Computed values

(110)-oriented tetragonal CrGeO4 surface [No. 109], 8.8 Å thick film; DFT (PBEsol); surface energy 1.1 J/m^2